First-principles data

When the band of the wag of CH2 bonded to C and Si (one mode per cell) at the reacting site after the step O-H* + Si(nPr)Cl3 → O-Si(nPr)Cl2* + HCl on α-cristobalite SiO2(101) with 4.9 single silanols per nm² (1.6 nm² cell) is calculated with GGA-PBEsol (remark: not checked against measurements; the product may have lower forms), the IR intensity per cell from the dynamic dipole normal to the surface is 8.8 km/mol.
When the band of the bend of OH bonded to two Al (the 3rd highest in wavenumber of 4 such; 2 modes per cell) at the reacting site after the step O-H* + MoOCl4 → O-MoOCl3* + HCl on (0001)-oriented α-Al2O3 with a hydroxylated surface (15.3 bridging OH sites/nm²) (cell area 1.4 nm²) is calculated with GGA-PBEsol (remark: not checked against measurements; the product may have lower forms; less sure, as it couples to atoms that were held), the IR intensity per cell from the dynamic dipole normal to the surface is 44 km/mol.
We ran GGA-PBEsol on the band of the twist of CH2 bonded to C and N (3 modes per cell) at the reacting site after the step N-H* + Hf(NEtMe)4 → N-Hf(NEtMe)3* + HNEtMe on β-Si3N4(0001) with 6.0 NH2/nm² and 6.0 NH/nm² (cell area 1.5 nm²) (remark: not checked against measurements; the product may have lower forms; rough, from few k-points) and found that its absolute IR intensity A per cell (E ∥ surface, both directions summed) is 15 km/mol.
We ran r²SCAN+rVV10 on the band of the Si-N stretch of NH2 bonded to Si (mixed with the motion of the slab's own bonds; one mode per cell) at the reacting site after the step NH3(g) → NH2* + H* (at the two atoms of one dimer (bare Si and bare Si)) on bare Si(001)-2×1 (cell area 2.4 nm²) (remark: not checked against measurements; this method's intensities are noisy on Si and Ge, and weak ones by twofold or more; the product may have lower forms) and found that its IR intensity per cell from the dynamic dipole normal to the surface is 13 km/mol.
We ran r²SCAN+rVV10 on the band of the Ge-H stretch of GeH bonded to three Ge (one mode per cell) at the reacting site before the step Ge-H* + HfCl4 → Ge-Cl* + HfHCl3 on H-terminated Ge(100)-(2×1) (one H per dimer atom) (cell area 1.3 nm²) (remark: not checked against measurements; this method's intensities are noisy on Si and Ge, and weak ones by twofold or more) and found that its IR intensity per cell from the dynamic dipole normal to the surface is 28 km/mol.
When the band of the Al-N stretch of NH2 bonded to Al (mixed with the motion of the slab's own bonds; 2 modes per cell) at the reacting site before the step N-H* + HfCl4 → N-HfCl3* + HCl on (NH2 + H)/AlN(10-10) at full coverage (one NH2 atop each surface Al, one H atop each surface N) (cell area 0.9 nm²) is calculated with GGA-PBEsol (remark: not checked against measurements; rough, from few k-points), the absolute IR intensity A per cell (E ∥ surface, both directions summed) is 28 km/mol.
When the band of the bend of OH bonded to three Hf (mixed with the bend of OH bonded to two Hf; the higher in wavenumber of 2 such; one mode per cell) at the reacting site after the step O-H* + HfCl4 → O-HfCl3* + HCl on OH-terminated monoclinic HfO2(001) (7.6 bridging OH nm⁻²) (cell area 1.1 nm²) is calculated with rev-vdW-DF2 (remark: not checked against measurements; the product may have lower forms), the IR intensity per cell from the dynamic dipole normal to the surface is 59 km/mol.